Within PBEsol ΔSCF on r2SCAN geometries, an added Si atom (bonded to 3 N at 1.78 to 1.86 Å and 2 O at 1.83 to 1.86 Å; in the electrode's outer plane that the polarization points towards) at Si on Ti's site (in the electrode's outer plane that the polarization points towards) in a stack of TiN(111)/orthorhombic Hf₀.₅Zr₀.₅O₂/TiN(111) stack with 5.6 additional O atoms per nm² (remark: atoms' shifts narrowly missed their lab check; one small model of the interface; the oxide has a head-to-head domain wall; the oxide's binding energies are probably too high) is found to have a core-level Si 2p binding energy (from the Fermi level, calibrated to one measured line) of 102.17 eV.